Al3P2As (space group C222, no. 21), Se incorporated on the P sublattice (site 2 of 3), 12.5% Se doping by LAK → calculated largest Eg near the Fermi energy 1.958 eV, calculated highest occupied to lowest unoccupied eigenvalue gap 0.000 eV
ordered Hg0.5Zn0.5S (space group R3m, no. 160) by HSE06 → calculated largest Eg near the Fermi energy 1.287 eV, calculated highest occupied to lowest unoccupied eigenvalue gap 1.287 eV